DFT results

According to transition-state theory on rev-vdW-DF2//r²SCAN+rVV10, the reaction MoCl5 → MoCl4* + Cl* at a full inhibitor layer of 1-hexyne (bound by BuCCH → C6H9* + ½ H2; 5.6 per nm²), less one molecule per cell, on bare TiN(100) (1.78 nm² cell, gas at 10 Pa) (remark: not checked against measurements; from a constrained structure, not a true saddle; other bonds change too; the adsorbed precursor is ionized, so this holds only at about one per cell; the inhibitors move aside, over an unknown barrier; the top may be a constrained point on the way into the layer; with estimated vibrations) has a log10 of the site-normalised net rate (s⁻¹) at 250 °C, parallel reactions not considered of 4.0, a log10 of the site-normalised net rate (s⁻¹) at 400 °C, parallel reactions not considered of 3.2 and a log10 of the site-normalised net rate (s⁻¹) at 550 °C, parallel reactions not considered of 2.5.